{"formula": "(010)-oriented InGa3N2As2 surface", "sg": "#8", "case": "slab thickness = 3.6 Å", "xc": "r2SCAN+D3(BJ)", "computed VBM–CBM gap [eV]": 2.1}